Simulation summary

InGaZnO$_4$ (amorphous, low density, 5.24 g/cm³), In atom (bonded to 6 O; 3.48 Å from the defect) at an O vacancy holding one H (charge +1; as H on metal; the missing O was bonded to 2 In and 1 Ga; nearest metals In at 2.0 Å, Ga at 2.0 Å, In at 2.1 Å, Ga at 3.0 Å and In at 3.5 Å) by LAK on r2SCAN geometries (remark: such values missed their lab check, which had only other elements; a learned potential made the glass) -> ¹¹⁵In quadrupolar coupling constant C_Q 156 MHz